Simulation summary

DFT-r2SCAN predicts that an In atom (neighbours O at 2.08, 2.10, 2.14, 2.17 and 2.21 Å; nearest metal Zn at 3.16 Å; 2.41 Å from the defect) at an O vacancy (charge +2; the missing O was bonded to 2 In and 1 Ga; nearest metals Ga at 2.2 Å, In at 2.3 Å, In at 2.4 Å, Zn at 3.0 Å and In at 3.0 Å) in amorphous In-Ga-Zn oxide (In:Ga:Zn = 4:1:1) (remark: such values missed their lab check, which had only other elements; a learned potential made the glass; includes a lasting rearrangement of the glass) has a ¹¹⁵In C_Q of 256 MHz and a η$_{Q}$ of 0.54.

DD-PBE0 on HSE06 geometries gives iron at a substitutional site in Ge (at the measured lattice, charge -2, spin 2, about D2d symmetry, nucleus: Ge with 4 Ge at 2.44 to 2.46 Å, 3.97 Å from the atom with the most spin, mean of 8 alike) (remark: the isotropic part lacks core polarization) an a$_{iso}$(⁷³Ge) of -4.16 MHz and a b(⁷³Ge) (hyperfine tensor with A∥ = a + 2b) of -0.26 MHz.

PBEsol on rescaled r2SCAN geometries gives the F-N pair (F off-centre on a vacant Al site and interstitial N) in Al [Fm-3m] (108-site supercell, 2.74 Å apart, sharing 1 host neighbour, F beside 3 Al, N beside 4 Al) (remark: not checked against measurements; may include binding to the vacancy beside F; the interaction reaches far, so further shells and periodic images may matter) an E$_{bind}$ (> 0 attractive, < 0 repulsive) of 0.277 eV.

rev-vdW-DF2 gives TiI4 adsorbed on Al-terminated Al3Ti(110) precovered with 17.1 H per nm² (in-plane cell area 1.4 nm²) (remark: this method missed its lab check on clean surfaces; the surface itself rearranges; the layer rearranges into a higher form than its reference, and a lower one may exist; an adsorbed state may be short-lived; it may split as it lands; the search may have missed a lower arrangement of the layer) a surface binding energy of the adsorbate, E$_{b}$ (negative if bound) of -1.48 eV and an E$_{ads}$ − E$_{ads}$(clean surface), positive if weaker of 0.96 eV.

r2SCAN on r2SCAN+rVV10 geometries predicts that an O atom (bonded to C; one of 5 alike) of intact adsorbed dicobalt hexacarbonyl tert-butylacetylene on fluorinated monoclinic HfO2(-111), with 18.3 F per nm² (coverage 0.76 per nm²) (remark: the surface is metastable, as it has a lower form; a bond of the surface opens; less sure, as electrons probably drifted into a level that the hole pulls down) has a net Bader charge of the core-ionized oxygen atom, core-hole charge included of -0.68 e and a Bader electrons gained by the adsorbate upon core-hole creation (overestimates the charge transfer) of 0.04.

DFT-HSE06 gives polar orthorhombic (Pca21) HfO2 with Mg on 6.25% of the cation sites and Nb on 12.5% of the cation sites (stress-free, one quasi-random Hf26Nb4Mg2O64 cell) (remark: not checked against measurements) a lattice parameter a of 5.240 Å, a unit-cell edge b of 5.004 Å and a lattice parameter c of 5.044 Å.

PBEsol on HSE06 geometries predicts that substitutional iron on the gallium site paired with substitutional beryllium on the gallium site in GaN (charge 0, spin 3, about C1 symmetry, nucleus: Ga with 4 N at 1.93 to 1.95 Å, 5.52 Å from the atom with the most spin) (remark: a state with opposed spins is lower; not HSE06's ground state; not a gapped ground state in this method; the isotropic part lacks core polarization) has an isotropic hyperfine parameter a(⁶⁹Ga) of -12.4 MHz and a b(⁶⁹Ga) (axial hf term, A∥ = a + 2b) of 0.37 MHz.

PW6B95-D3(BJ)//ωB97X-D3(BJ) gives the reactant complex of the gas-phase protolysis Ir(Me-amd)(CO)2 + HCl → IrCl(CO)2 + HMe-amd (singlet; HMe-amd: N,N'-dimethylacetamidine, Me-amd: N,N'-dimethylacetamidinate) (remark: not checked against measurements) an enthalpy minus the summed enthalpies of the isolated reactants, all at 298 K of -30.1 kJ/mol.

HSE06 on r2SCAN geometries predicts that a Zn atom (bonded to 5 O at 1.97 to 2.48 Å) in amorphous In-Ga-Zn oxide (In:Ga:Zn = 1:1:4) (defect-free, quenched sample 6) (remark: such values missed their lab check; a learned potential made the glass) has a ⁶⁷Zn C_Q of -19.0 MHz.

r2SCAN+rVV10//rev-vdW-DF2 gives the formation of CHCHCHCHCH(ad) from an adsorbed Cp ligand on (100)-oriented iridium (remark: not checked against measurements) a reaction energy at infinite separation of the adsorbed species of 0.29 eV.

LAK on r2SCAN geometries predicts that cubic SrTiO3 (Pm-3m) with W on 3.7% of the Ti sites (6.2×10²⁰ cm⁻³) (periodic array of neutral dopants, at the undoped r2SCAN lattice, no spin-orbit coupling) (remark: not checked against measurements) has an ε$_{F}$ − ε$_{c}$ for the undoped host with a jellium background at matched electron concentration of 0.164 eV.

DD-PBE0 on r2SCAN geometries predicts that an extra La atom in borosilicate glass with four B to 15 Si (charge +2, Fermi level at mid-gap, mean over cells' lowest sites) (remark: not checked against measurements; the glass is a bond-switching model) has a formation energy with μ_La set to the energy of an isolated La atom of -5.29 eV.

DFT-r2SCAN predicts that BN in the cubic F-43m structure with 1.56% of the N atoms replaced by O (1.3×10²¹ cm⁻³) (periodically doped with neutral impurities, r2SCAN cell parameters from before doping) (remark: not checked against measurements) has a mean stress-free linear lattice strain of 0.049 %, a relative change in lattice parameter per unit dopant concentration of 0.37 Å³ and a calculated strain-induced band-gap shift (dopant lattice strain only) of -0.002 eV.

ωB97M-V/C-PCM//B3LYP-D4 predicts that solution-phase Si–Br scission by H$_{3}$PO$_{4}$ (halogen-etched silicon model cluster Si(SiH$_{3}$)$_{3}$–Br, water as solvent) (extra explicit waters: 3, etchant: 1 M, mechanism: associative) (remark: this method missed its lab check) has a ΔG‡(25 °C, largest rise from reactants or any earlier minimum) of 23.4 kJ/mol and a decadic logarithm of the Eyring–Polanyi rate per bond in s⁻¹ at 25 °C with etchant at 1 mol dm⁻³ of 8.7.

DFT-r2SCAN gives an O atom (bonded to 1 In and 2 Ga; 2.54 Å from the defect) at interstitial H (charge -1; as a hydroxyl; nearest metals Ga at 2.5 Å, Ga at 2.5 Å, Ga at 2.6 Å, Ga at 2.6 Å and Ga at 3.0 Å) in a-InGaO (In:Ga = 1:5) (remark: such values missed their lab check; a learned potential made the glass; metals trap two of the electrons, and in HSE06 such forms are almost never as stable as charge +1; the sign means little, as η is near 1) a ¹⁷O QCC (C_Q) of -5.00 MHz and a η$_{Q}$ of 0.96.

r2SCAN+rVV10//rev-vdW-DF2 gives N(CH$_{3}$)$_{2}$* decomposition to CH$_{3}$NCH$_{2}$* + H* over Co/Si-terminated CoSi(100) with 12.8 atoms/nm² of predeposited silicon (lateral cell area: 1.17 nm²) (remark: the same calculation in rev-vdW-DF2 missed its lab check on clean surfaces' barriers; the barrier may be too high, as the path starts above the reactants' lowest state; the surface itself rearranges; the slab's lower magnetic state isn't used) a forward activation barrier from the adsorbed reactant of 1.77 eV and a ΔE$_{TS}$ relative to the clean surface (gas-phase reference for both) of 1.11 eV.

HSE06 ΔSCF predicts that a Si atom (bonded to 4 Si at 2.35 to 2.54 Å; 4.2 Å from the defect's centre; 6.6 Å into the Si from the other interface) at interstitial H (charge -1; 8.9 Å into the Si from the interface) in a stack of SiO$_{2}$/Si(001) interface (remark: atoms' shifts narrowly missed their lab check; one small model of the interface; the frozen core made Si's shifts 12% too large in test molecules) has a silicon 2p core-electron binding energy relative to its average inside the Si with the defect absent of -0.77 eV.

RPBE//rev-vdW-DF2 predicts that Ru(dmpd)2 adsorbed on Ru(10-15) precovered with 5.9 O per nm² (1.69 nm² cell, dmpd: 2,4-dimethylpentadienyl) (remark: the same calculation in rev-vdW-DF2 missed its lab check on clean surfaces; the layer rearranges into a higher form than its reference, and a lower one may exist; the search may have missed a lower arrangement of the layer) has a surface binding energy of the adsorbate, E$_{b}$ (negative if bound) of 1.18 eV.

rev-vdW-DF2 predicts that splitting of chemisorbed AlClF$_{2}$ into adsorbed AlF$_{2}$ and a chlorine adatom on Al-terminated NiAl(100) (remark: this method missed its lab check) has a forward activation barrier from the adsorbed reactant of 0.28 eV and an apparent activation energy relative to the gas-phase reactant of -2.44 eV.

r2SCAN+rVV10 gives the polar Pca2₁ phase of ZrO$_{2}$ with 3.12 cat.% Be and compensating vacancies on 1.56% of O sites (epitaxially strained to the (111) plane of the polar phase at +2% biaxial strain, in its own lowest-energy orientation, single Zr$_{31}$BeO$_{63}$ SQS) a mean Be charge state from Bader partitioning, positive for electron loss of 1.76 e, a mean Zr charge state from Bader partitioning, positive for electron loss of 2.69 e and a mean O charge state from Bader partitioning, positive for electron loss of -1.35 e.

DFT-HSE06 gives interstitial Mn in ZrSiO4 [I41/amd] (with the pure elements as reservoirs) (remark: a lower state may be missing; a hybrid suits this metal reservoir poorly; not checked against measurements) a formation energy (E$_{F}$ = E$_{g}$/2) of 1.41 eV, a lowest-formation-energy charge state at midgap of 2 e, a formation energy (charge +4, Fermi level at VBM) of -7.67 eV, a formation energy (charge +3, Fermi level at VBM) of -6.95 eV, a formation energy (charge +2, Fermi level at VBM) of -5.05 eV and a formation energy (charge +1, Fermi level at VBM) of -0.87 eV.

DFT-r2SCAN predicts that cubic Al$_{3}$Sc [Pm$\bar{3}$m, no. 221] (L12 structure, P = 8 GPa held constant, [100] uniaxial tension, other stresses relaxed, stress and strain zeroed at the hydrostatic state) has a frequency of the softest non-translational phonon mode in a small supercell under 15% tensile strain (negative values denote imaginary modes) of 1.45 THz.

HSE06 + one-dimensional multiphonon theory predicts that substitutional platinum on the titanium site in rutile (TiO$_{2}$) (total spin moment of 1 μB in the -1 charge state and 0 μB in the -2 charge state) (remark: the spin is unsure; depends on the cell's size; such values missed their lab check badly, and real capture can be far faster) has a direct NMP electron capture cross section, 300 K, charge state -1 of 1.7e-16 cm², a direct NMP electron capture cross section, 150 K, charge state -1 of 2.4e-16 cm², a direct NMP electron capture cross section, 450 K, charge state -1 of 1.3e-16 cm², an electron trapping coefficient at 300 K via direct multiphonon emission, trap charge state -1 prior to capture of 2.1e-09 cm³/s and an activation energy of the electron capture cross-section near 300 K, charge state -1 of -0.02 eV.

RPBE on r2SCAN geometries predicts that In on Nb's site in NbC [Fm-3m] (remark: not checked against measurements; the ideal crystal is unstable in this method) has an In impurity formation energy, referenced to bulk In and bulk Nb of 5.10 eV.

DFT-PBEsol predicts that a 2-atom Nb cluster on monolayer MoTe2 (lowest form found, unreacted with the surface) (remark: the same calculation in r2SCAN+rVV10 missed its lab check; rests on an intact structure that is metastable against reacting with the surface; a cluster changed between flat and heaped in this method; the heaped form may be barely stable, or a saddle; the flat form isn't level) has a cluster binding energy per atom vs. separated adatoms on the surface (positive = bound) of 1.15 eV, a ΔE for detaching one adatom to infinite separation on the surface of 2.29 eV and an energy per metal atom referenced to the bulk phase of the metal of 3.91 eV.

harmonic transition-state theory on optB88-vdW//rev-vdW-DF2 gives surface dissociation of AlH(acac)* into AlH* and acac* on Al-terminated Ni$_{2}$Al$_{3}$(10$\bar{1}$1) (acac: acetylacetonate) (remark: the same calculation in rev-vdW-DF2 missed its lab check on barriers) a lg(k$_{fwd}$/s⁻¹) at 200 °C of 2.5, a lg(k$_{fwd}$/s⁻¹) at 300 °C of 4.4, a lg(k$_{fwd}$/s⁻¹) at 400 °C of 5.7 and a log10 of the backward rate constant in site⁻¹ s⁻¹ at 300 °C and unit coverages of 5.4.

DFT-PBEsol predicts that the non-polar Pbcn phase of HfO$_{2}$ with 3.12% of the cations replaced by Ba and 6.25% by Ta (cell and ions relaxed to zero stress, single Hf$_{29}$Ta$_{2}$BaO$_{64}$ SQS cell) (remark: not checked against measurements) has a shortest pseudocubic lattice parameter of 4.920 Å, a middle pseudocubic lattice parameter of 5.203 Å and a long-axis lattice parameter of the pseudocubic cell of 5.707 Å.

DFT-r2SCAN predicts that the hexagonal TiB$_{2}$ (10$\bar{1}$0) surface [P6/mmm, no. 191] (AlB$_{2}$ structure type, 15.7 Å relaxed slab, surface cell 1×1, cleavage spacing 0.87 Å, B/Ti terminated faces, at the Ti-terminated surface the B atom lying 0.72 Å below the outermost atom) (remark: r2SCAN probably overstates the clean faces' magnetism) has an atomic displacement along the outward surface normal from the bulk-truncated position of 0.04 Å, a lateral displacement relative to the bulk-terminated position of 0.00 Å, a net Bader charge of -1.20 e and a shortest B-B interatomic distance of 1.758 Å.

rev-vdW-DF2//r2SCAN+rVV10 gives the removal of one surface atom as MgCl2(g) on hydroxylated (111) surface of MgO bearing 13.1 bridging OH groups per nm², following uptake of 2.2 HCl molecules per nm² (A = 0.92 nm² per surface cell) (remark: not checked against measurements; an upper bound) an energy required for removal at the least strongly held site found, any ligands being taken from the surface of 4.57 eV.

DFT-HSE06 predicts that substitutional vanadium on the silicon site paired with substitutional phosphorus on the carbon site in 4H-SiC (4H polytype, charge +1, spin 1/2, on the quasi-cubic site of C and the quasi-cubic site of Si, about Cs symmetry, nucleus: V with 4 C at 1.89 to 2.40 Å, 1 P at 2.31 Å and 1 Si at 2.63 Å, part of the defect and with the most spin) has a site spin magnetisation (Voronoi-cell integration) of 0.980 electrons, a local s-channel spin population (PAW-sphere projection) of 0.008 electrons, an atomic p spin population ρ$_{p}$ (PAW sphere) of 0.001 electrons and a d contribution to the site's PAW-sphere spin magnetisation of 0.945 electrons.

DFT-r2SCAN gives substitutional zinc on the indium site paired with substitutional nitrogen on the oxygen site in cubic In$_{2}$O$_{3}$ (charge +4, C1 symmetry, local vibrational mode: the highest of 4 found about its light atoms) (remark: its lab check passed, but had no case like this; the defect has a further local mode, which wasn't calculated) a harmonic vibrational frequency of 1339 cm⁻¹, a localised-mode wavenumber in the harmonic approximation for ¹⁵N rather than ¹⁴N on the defect's N site of 1316 cm⁻¹ and a harmonic vibrational frequency with ¹⁸O substituted for ¹⁶O at an O site 1.25 Å from the defect N atom of 1316 cm⁻¹.

RPBE on r2SCAN geometries gives hafnium diffusion via vacancies in cubic ZrN [Fm$\bar{3}$m, no. 225] (replacing zirconium, with a zirconium-site vacancy as its partner) (remark: the same calculation in r2SCAN missed its lab check) a Q at fixed vacancy concentration of 4.19 eV.